At the r2SCAN level, H at an interstitial site (H_i) in zirconium nitride (Fm-3m, no. 225) (under 1 bar of H2, if no compound forms) (remark: not checked against measurements) shows a log10 of the hydrogen solubility (atoms per host atom) at 100 °C of -23.0, a log10 of the hydrogen solubility (atoms per host atom) at 400 °C of -14.4 and a log10 of the hydrogen solubility (atoms per host atom) at 800 °C of -10.4.

At the r2SCAN level, interstitial H in W2C (P-31m) (under 1 bar of H2, if no compound forms) (remark: not checked against measurements) shows a log10 of the hydrogen solubility (atoms per host atom) at 100 °C of -11.2, a log10 of the hydrogen solubility (atoms per host atom) at 400 °C of -7.6 and a log10 of the hydrogen solubility (atoms per host atom) at 800 °C of -5.9.

According to r2SCAN+rVV10 on rescaled r2SCAN geometries, H at an interstitial site (H_i) in intermetallic OsAl (Pm-3m, no. 221) (under 1 bar of H2, if no compound forms) (remark: not checked against measurements) has a log10 of the hydrogen solubility (atoms per host atom) at 100 °C of -11.0, a log10 of the hydrogen solubility (atoms per host atom) at 400 °C of -7.3 and a log10 of the hydrogen solubility (atoms per host atom) at 800 °C of -5.7.